We ran ωB97X-D3(BJ) on the product complex of the gas-phase abstraction RuCl4 + CH3 → RuCl3 + CH3Cl (doublet) and found that its r(Ru–Cl) of the scissile bond is 2.45 Å, its bond order (Mayer) of the Ru–Cl bond broken on going from reactants to products is 0.46, its C–Cl distance (bond formed in the reaction) is 1.79 Å and its C-Cl Mayer bond order (bond formed by the reaction) is 0.89.